Relaxed structures from a DFT study of Si on C's site at the C core of the Lomer edge dislocation in SiC (F-43m)

They can include metastable forms and reference structures, such as a clean host or a free molecule. Learned potentials proposed many of the starting structures, and made any amorphous part.

The defect in the dipole's cell (C279Si281), relaxed in r2SCAN:
560
Lattice="15.3561 -15.482 -1.5404 15.3562 15.482 1.5401 0 0 12.3218" pbc="T T T"
Si 15.322 -13.82 0.001
C 13.925 -12.651 0
C 16.974 -12.724 0.001
Si 15.751 -9.395 0
Si 18.829 -9.442 0
Si 12.744 -9.314 0.001
Si 9.73 -9.207 0.001
C 20.433 -8.353 0
C 14.281 -8.261 0
C 17.316 -8.303 0
C 8.186 -8.197 0
C 11.272 -8.207 0
Si 6.649 -5.163 0
Si 9.725 -5.163 0
Si 12.734 -5.072 0
Si 15.73 -4.988 0
Si 18.818 -4.948 0
Si 21.965 -4.881 0
Si 25.13 -4.89 0
C 8.187 -4.178 0
C 5.179 -4.06 0
C 11.195 -4.06 0
C 14.162 -3.906 0
C 17.211 -3.86 0
C 20.336 -3.79 0
C 26.766 -3.813 0
C 23.55 -3.7 0
Si 7.037 -1.041 0
Si 9.334 -1.042 0
Si 4.182 -0.678 0
Si 12.186 -0.678 0
Si 1.14 -0.585 0
Si 15.224 -0.583 0
Si 25.727 -0.588 0
Si 18.29 -0.516 0
Si 28.772 -0.524 0
Si 21.394 -0.367 0
C 15.07 -14.907 1.54
Si 14.08 -11.56 1.542
Si 17.127 -11.631 1.541
C 18.762 -10.56 1.541
C 15.67 -10.487 1.541
Si 8.187 -7.183 1.54
Si 11.274 -7.185 1.54
Si 14.29 -7.193 1.541
Si 17.326 -7.191 1.541
Si 20.435 -7.204 1.541
Si 23.544 -7.21 1.541
C 6.64 -6.177 1.54
C 9.734 -6.177 1.54
C 12.779 -6.117 1.54
C 15.789 -6.08 1.541
C 18.867 -6.074 1.541
C 21.989 -6.036 1.541
Si 8.186 -3.175 1.54
Si 5.251 -3.018 1.54
Si 11.122 -3.018 1.54
Si 14.035 -2.822 1.541
Si 17.087 -2.76 1.542
Si 20.245 -2.667 1.544
Si 23.556 -2.551 1.541
C 6.771 -2.05 1.541
C 9.602 -2.05 1.54
C 3.932 -1.759 1.54
C 12.44 -1.759 1.54
C 15.455 -1.67 1.54
C 18.542 -1.611 1.54
C 28.544 -1.622 1.544
C 21.747 -1.469 1.537
Si 6.236 1.434 1.541
Si 10.134 1.434 1.541
Si 3.052 1.598 1.541
Si 13.318 1.598 1.541
Si 16.401 1.665 1.541
Si 19.412 1.767 1.542
Si 27.656 1.759 1.544
C 8.185 2.408 1.541
C 4.782 2.655 1.541
C 11.588 2.654 1.541
C 14.751 2.758 1.541
C 17.797 2.835 1.542
Si 6.622 5.945 1.541
Si 9.752 5.943 1.541
Si 12.902 6.036 1.541
Si 15.981 6.083 1.541
Si 18.989 6.164 1.541
Si 21.998 6.275 1.541
C 8.187 7.109 1.541
C 11.299 7.125 1.541
C 14.417 7.172 1.541
C 17.451 7.217 1.541
C 20.457 7.275 1.54
Si 18.997 10.409 1.54
Si 12.923 10.516 1.541
Si 16.005 10.488 1.541
C 14.524 11.615 1.541
C 17.57 11.574 1.54
C 12.695 -10.356 1.551
Si 26.869 -2.722 1.57
C 25.378 -1.567 1.591
Si 22.226 2.113 1.561
C 20.673 3.065 1.556
C 26.429 3.089 1.57
C 23.525 3.349 1.562
Si 24.873 2.168 1.704
Si 15.315 -13.82 3.081
C 13.918 -12.651 3.081
C 16.97 -12.725 3.081
Si 15.751 -9.394 3.081
Si 18.829 -9.442 3.081
Si 12.747 -9.307 3.086
Si 9.73 -9.198 3.084
C 20.433 -8.353 3.081
C 14.284 -8.256 3.084
C 17.317 -8.303 3.081
C 8.186 -8.19 3.083
C 11.274 -8.201 3.082
Si 6.648 -5.161 3.08
Si 9.725 -5.161 3.08
Si 12.735 -5.071 3.081
Si 15.731 -4.987 3.081
Si 18.819 -4.948 3.082
Si 21.966 -4.881 3.082
Si 25.128 -4.891 3.085
C 8.187 -4.177 3.08
C 5.178 -4.059 3.081
C 11.196 -4.059 3.08
C 14.163 -3.906 3.081
C 17.213 -3.86 3.082
C 20.337 -3.791 3.082
C 26.77 -3.828 3.101
C 23.545 -3.699 3.083
Si 7.037 -1.041 3.081
Si 9.336 -1.041 3.081
Si 4.178 -0.678 3.081
Si 12.194 -0.678 3.081
Si 1.128 -0.584 3.081
Si 15.245 -0.583 3.081
Si 18.349 -0.513 3.08
Si 28.738 -0.519 3.081
Si 21.545 -0.358 3.081
Si 25.552 -0.371 3.087
C 5.898 0.376 3.081
C 10.474 0.376 3.081
C 2.8 0.514 3.081
C 13.572 0.515 3.081
C 16.658 0.578 3.08
C 19.755 0.677 3.079
C 27.33 0.671 3.081
C 22.728 1.074 3.086
Si 8.186 3.576 3.081
Si 4.908 3.761 3.081
Si 11.464 3.759 3.081
Si 14.602 3.85 3.082
Si 17.649 3.921 3.083
Si 20.594 4.112 3.089
Si 26.5 4.128 3.101
Si 23.532 4.313 3.096
C 6.596 4.782 3.081
C 9.776 4.781 3.081
C 12.967 4.919 3.082
C 16.061 4.992 3.082
C 19.042 5.116 3.086
C 21.999 5.284 3.091
C 25.077 5.277 3.087
Si 11.299 8.271 3.082
Si 14.41 8.281 3.082
Si 17.444 8.284 3.081
Si 20.457 8.296 3.08
C 9.746 9.44 3.082
C 12.871 9.395 3.083
C 15.945 9.396 3.082
C 18.952 9.364 3.08
Si 14.648 12.715 3.083
Si 17.695 12.658 3.081
C 16.274 13.81 3.081
C 24.365 1.064 3.156
C 15.068 -14.907 4.621
Si 14.076 -11.562 4.621
Si 17.125 -11.631 4.621
C 18.761 -10.561 4.621
C 15.667 -10.488 4.621
C 12.683 -10.367 4.621
Si 8.187 -7.178 4.621
Si 11.274 -7.181 4.621
Si 14.293 -7.188 4.621
Si 17.327 -7.191 4.621
Si 20.435 -7.204 4.621
Si 23.543 -7.211 4.622
C 6.639 -6.173 4.621
C 9.735 -6.173 4.621
C 12.78 -6.115 4.621
C 15.792 -6.077 4.622
C 18.868 -6.074 4.622
C 21.989 -6.037 4.622
Si 8.187 -3.175 4.621
Si 5.25 -3.018 4.621
Si 11.124 -3.017 4.621
Si 14.04 -2.821 4.621
Si 17.096 -2.757 4.621
Si 20.257 -2.664 4.621
Si 26.838 -2.679 4.625
Si 23.547 -2.539 4.621
C 6.771 -2.05 4.621
C 9.603 -2.05 4.621
C 3.93 -1.759 4.621
C 12.444 -1.759 4.621
C 15.463 -1.67 4.621
C 18.558 -1.61 4.621
C 28.531 -1.616 4.621
C 21.772 -1.478 4.62
C 25.324 -1.489 4.624
Si 6.235 1.434 4.621
Si 10.138 1.434 4.621
Si 3.049 1.597 4.621
Si 13.325 1.596 4.621
Si 16.415 1.662 4.621
Si 19.437 1.761 4.621
Si 27.65 1.76 4.622
Si 22.255 2.092 4.623
C 8.186 2.407 4.621
C 4.78 2.655 4.621
C 11.592 2.654 4.621
C 14.76 2.756 4.621
C 17.813 2.83 4.621
C 20.698 3.052 4.623
C 26.389 3.053 4.627
C 23.543 3.332 4.627
Si 6.622 5.944 4.621
Si 9.752 5.942 4.622
Si 12.902 6.035 4.622
Si 15.982 6.083 4.622
Si 18.988 6.168 4.624
Si 21.995 6.287 4.626
C 8.187 7.109 4.622
C 11.299 7.124 4.622
C 14.418 7.172 4.623
C 17.45 7.219 4.623
C 20.454 7.282 4.624
Si 18.996 10.41 4.621
Si 12.924 10.511 4.631
Si 16.003 10.489 4.622
C 14.522 11.614 4.624
C 17.568 11.575 4.621
Si 24.831 2.091 4.655
Si 15.315 -13.82 6.161
C 13.918 -12.651 6.162
C 16.97 -12.725 6.161
Si 15.751 -9.394 6.161
Si 18.829 -9.442 6.161
Si 12.747 -9.307 6.156
Si 9.73 -9.198 6.158
C 20.433 -8.353 6.161
C 14.284 -8.256 6.158
C 17.316 -8.303 6.161
C 8.186 -8.19 6.16
C 11.274 -8.201 6.16
Si 6.648 -5.161 6.162
Si 9.726 -5.161 6.162
Si 12.736 -5.07 6.162
Si 15.733 -4.986 6.162
Si 18.822 -4.946 6.161
Si 21.967 -4.88 6.161
Si 25.123 -4.885 6.161
C 8.187 -4.177 6.162
C 5.177 -4.059 6.162
C 11.197 -4.059 6.162
C 14.165 -3.905 6.162
C 17.216 -3.858 6.162
C 20.341 -3.789 6.161
C 26.753 -3.802 6.161
C 23.546 -3.695 6.161
Si 7.037 -1.04 6.161
Si 9.336 -1.041 6.161
Si 4.177 -0.678 6.162
Si 12.196 -0.678 6.161
Si 1.126 -0.584 6.162
Si 15.249 -0.583 6.161
Si 18.355 -0.514 6.161
Si 28.734 -0.518 6.161
Si 21.552 -0.363 6.161
Si 25.539 -0.368 6.161
C 5.897 0.376 6.161
C 10.476 0.376 6.161
C 2.799 0.514 6.162
C 13.574 0.514 6.161
C 16.663 0.576 6.161
C 19.761 0.675 6.161
C 27.328 0.672 6.161
C 22.726 1.071 6.161
C 24.364 1.066 6.161
Si 8.186 3.575 6.161
Si 4.907 3.76 6.161
Si 11.466 3.758 6.161
Si 14.607 3.848 6.161
Si 17.656 3.917 6.161
Si 20.607 4.104 6.161
Si 26.483 4.109 6.161
Si 23.541 4.301 6.161
C 6.596 4.782 6.161
C 9.777 4.78 6.161
C 12.97 4.917 6.161
C 16.066 4.989 6.161
C 19.051 5.11 6.161
C 22.009 5.278 6.161
C 25.076 5.277 6.161
Si 11.298 8.27 6.163
Si 14.41 8.279 6.164
Si 17.442 8.287 6.162
Si 20.454 8.302 6.162
C 9.744 9.439 6.164
C 12.871 9.391 6.167
C 15.943 9.397 6.162
C 18.949 9.367 6.162
Si 14.638 12.719 6.162
Si 17.691 12.659 6.162
C 16.268 13.81 6.162
C 15.07 -14.907 7.702
Si 14.08 -11.56 7.701
Si 17.127 -11.631 7.701
C 18.762 -10.56 7.701
C 15.67 -10.487 7.701
C 12.695 -10.357 7.691
Si 8.187 -7.183 7.702
Si 11.274 -7.185 7.702
Si 14.29 -7.193 7.701
Si 17.326 -7.191 7.701
Si 20.435 -7.204 7.701
Si 23.543 -7.211 7.701
C 6.639 -6.177 7.702
C 9.734 -6.177 7.702
C 12.779 -6.117 7.702
C 15.79 -6.08 7.701
C 18.868 -6.074 7.701
C 21.988 -6.037 7.701
Si 8.187 -3.175 7.702
Si 5.25 -3.017 7.702
Si 11.123 -3.017 7.702
Si 14.04 -2.821 7.702
Si 17.096 -2.757 7.702
Si 20.256 -2.664 7.702
Si 26.838 -2.679 7.698
Si 23.547 -2.539 7.701
C 6.771 -2.049 7.702
C 9.603 -2.049 7.702
C 3.93 -1.759 7.702
C 12.444 -1.759 7.702
C 15.463 -1.669 7.702
C 18.558 -1.61 7.702
C 28.531 -1.616 7.701
C 21.772 -1.478 7.703
C 25.324 -1.489 7.699
Si 6.235 1.434 7.702
Si 10.138 1.434 7.702
Si 3.049 1.597 7.701
Si 13.325 1.597 7.701
Si 16.415 1.662 7.702
Si 19.437 1.761 7.701
Si 27.65 1.76 7.7
Si 22.255 2.092 7.699
Si 24.831 2.09 7.668
C 8.186 2.407 7.702
C 4.78 2.655 7.702
C 11.592 2.653 7.702
C 14.76 2.756 7.702
C 17.813 2.83 7.701
C 20.698 3.052 7.699
C 26.389 3.053 7.696
C 23.543 3.331 7.696
Si 6.622 5.944 7.701
Si 9.751 5.941 7.702
Si 12.903 6.034 7.701
Si 15.983 6.081 7.701
Si 18.988 6.167 7.699
Si 21.995 6.287 7.697
C 8.186 7.107 7.702
C 11.298 7.122 7.702
C 14.42 7.168 7.701
C 17.45 7.218 7.7
C 20.454 7.282 7.699
Si 18.995 10.411 7.702
Si 12.915 10.523 7.702
Si 16 10.49 7.702
C 14.517 11.618 7.702
C 17.566 11.575 7.702
Si 15.322 -13.819 9.241
C 13.925 -12.651 9.242
C 16.974 -12.724 9.241
Si 15.751 -9.395 9.242
Si 18.829 -9.442 9.242
Si 12.744 -9.314 9.241
Si 9.73 -9.207 9.241
C 20.433 -8.353 9.242
C 14.281 -8.261 9.241
C 17.316 -8.303 9.241
C 8.186 -8.197 9.242
C 11.272 -8.207 9.242
Si 6.649 -5.163 9.242
Si 9.725 -5.162 9.242
Si 12.734 -5.072 9.242
Si 15.731 -4.988 9.241
Si 18.819 -4.948 9.241
Si 21.965 -4.881 9.241
Si 25.128 -4.891 9.238
C 8.187 -4.178 9.242
C 5.178 -4.06 9.242
C 11.196 -4.059 9.242
C 14.163 -3.906 9.241
C 17.212 -3.86 9.24
C 20.337 -3.791 9.24
C 26.77 -3.828 9.222
C 23.545 -3.699 9.239
Si 7.037 -1.04 9.242
Si 9.336 -1.041 9.242
Si 4.178 -0.678 9.242
Si 12.194 -0.678 9.242
Si 1.128 -0.584 9.242
Si 15.245 -0.582 9.242
Si 18.349 -0.513 9.243
Si 28.738 -0.519 9.241
Si 21.545 -0.358 9.242
Si 25.552 -0.371 9.235
C 5.897 0.377 9.242
C 10.475 0.376 9.242
C 2.8 0.514 9.242
C 13.572 0.515 9.242
C 16.658 0.578 9.243
C 19.755 0.677 9.243
C 27.33 0.671 9.241
C 22.728 1.074 9.237
C 24.365 1.064 9.167
Si 8.186 3.576 9.242
Si 4.908 3.761 9.242
Si 11.464 3.759 9.242
Si 14.603 3.849 9.241
Si 17.65 3.921 9.24
Si 20.594 4.112 9.234
Si 26.5 4.128 9.222
Si 23.532 4.313 9.226
C 6.596 4.782 9.242
C 9.776 4.781 9.242
C 12.967 4.918 9.242
C 16.061 4.991 9.241
C 19.042 5.115 9.237
C 22 5.284 9.232
C 25.077 5.277 9.235
Si 11.298 8.27 9.24
Si 14.41 8.279 9.239
Si 17.443 8.284 9.241
Si 20.456 8.296 9.242
C 9.744 9.439 9.239
C 12.872 9.391 9.236
C 15.944 9.396 9.241
C 18.952 9.364 9.242
Si 14.638 12.719 9.242
Si 17.691 12.659 9.242
C 16.268 13.81 9.242
Si 24.873 2.168 10.619
C 25.378 -1.567 10.732
C 15.087 -14.907 10.782
Si 14.079 -11.562 10.782
Si 17.127 -11.631 10.782
C 18.762 -10.56 10.782
C 15.669 -10.488 10.782
C 12.685 -10.369 10.782
Si 8.187 -7.185 10.782
Si 11.273 -7.187 10.782
Si 14.289 -7.194 10.782
Si 17.326 -7.191 10.782
Si 20.435 -7.204 10.782
Si 23.544 -7.21 10.782
C 6.64 -6.178 10.782
C 9.734 -6.178 10.782
C 12.778 -6.118 10.782
C 15.789 -6.08 10.782
C 18.867 -6.074 10.782
C 21.989 -6.036 10.782
Si 8.186 -3.175 10.782
Si 5.251 -3.018 10.782
Si 11.122 -3.018 10.782
Si 14.035 -2.822 10.781
Si 17.087 -2.76 10.78
Si 20.245 -2.667 10.779
Si 26.869 -2.722 10.753
Si 23.556 -2.551 10.781
C 6.771 -2.05 10.782
C 9.602 -2.05 10.782
C 3.932 -1.759 10.782
C 12.44 -1.759 10.782
C 15.455 -1.67 10.782
C 18.542 -1.611 10.782
C 28.544 -1.622 10.779
C 21.747 -1.469 10.785
Si 6.236 1.435 10.782
Si 10.134 1.434 10.782
Si 3.052 1.598 10.782
Si 13.318 1.598 10.782
Si 16.401 1.665 10.782
Si 19.412 1.767 10.78
Si 27.656 1.759 10.778
Si 22.226 2.113 10.761
C 8.185 2.407 10.782
C 4.782 2.655 10.782
C 11.588 2.654 10.782
C 14.751 2.758 10.782
C 17.797 2.835 10.781
C 20.673 3.065 10.767
C 26.429 3.089 10.753
C 23.525 3.349 10.76
Si 6.622 5.944 10.782
Si 9.751 5.943 10.782
Si 12.902 6.036 10.782
Si 15.981 6.082 10.781
Si 18.989 6.164 10.781
Si 21.998 6.275 10.781
C 8.187 7.109 10.782
C 11.298 7.124 10.781
C 14.417 7.172 10.781
C 17.451 7.217 10.781
C 20.457 7.275 10.782
Si 18.997 10.409 10.782
Si 12.925 10.511 10.772
Si 16.004 10.488 10.781
C 14.522 11.614 10.78
C 17.569 11.574 10.782
C 5.9 0.377 12.322
C 10.47 0.377 12.322
C 2.807 0.515 12.322
C 13.559 0.516 12.322
C 16.625 0.579 12.322
C 19.662 0.675 12.322
C 27.37 0.663 12.322
Si 24.233 0.93 12.322
C 22.416 1.116 12.322
Si 8.186 3.576 12.322
Si 4.909 3.761 12.322
Si 11.463 3.76 12.322
Si 14.601 3.85 12.322
Si 17.648 3.921 12.322
Si 20.598 4.103 12.322
Si 26.485 4.106 12.322
Si 23.544 4.287 12.322
C 6.596 4.783 12.322
C 9.776 4.782 12.322
C 12.966 4.919 12.322
C 16.06 4.993 12.322
C 19.045 5.111 12.322
C 22.01 5.267 12.322
C 25.076 5.268 12.322
Si 11.299 8.271 12.322
Si 14.41 8.281 12.322
Si 17.444 8.284 12.322
Si 20.457 8.295 12.322
C 9.746 9.44 12.321
C 12.871 9.395 12.32
C 15.945 9.396 12.322
C 18.953 9.363 12.322
Si 14.648 12.715 12.32
Si 17.695 12.658 12.322
C 16.274 13.809 12.322
